Calculated properties

tetragonal Nd1 O4 Pd2 (space group I4<sub>1</sub>/a) by r2SCAN meta-GGA -> shear modulus G 52 GPa, modulus of elasticity in tension 142 GPa